First-principles data

The Mössbauer hyperfine parameters of 197Au in hexagonal Nb4AuSiC2 [P-6m2] was studied in r²SCAN, where its gold quadrupole splitting Δ equals -3.77 mm/s, its electric field gradient (EFG) V_zz at gold nuclei equals -35.5 ×10²¹ V/m² and its electric field gradient asymmetry η at the gold nucleus equals 0.00.
Within r²SCAN+U, a randomly substituted solid solution of Fe0.5Cr1.5O3 [R-3c] is found to have a net spin magnetic moment per atom of 0.00 Bohr magnetons per atom.
Within r²SCAN+rVV10 with HSE06 band edges, Bi4Ge3O12(110) (I-43d) covered by Ti5Si3(10-10) (P63/mcm) (remark: this method failed a lab check: a barrier's change between two metals on one substrate) is found to have a Schottky barrier to the conduction band of 1.37 eV.
A La atom occupying a Ba lattice site (LaBa) in Ruddlesden–Popper Ba3Sn2O7 (4e (0, 0, 0.19), under optimal growth conditions for forming this defect) was studied in r²SCAN with HSE06 band edges (remark: further charges may be stable), where its formation energy with the Fermi level at midgap equals -0.82 eV.